Compound & Symmetry & Functional & Remark & top zone-centre optical mode [cm⁻¹] \\
\hline
orthorhombic TaW$_{2}$Mo & Imm2, #44 & EAM (force field) & without LO-TO splitting & 237 \\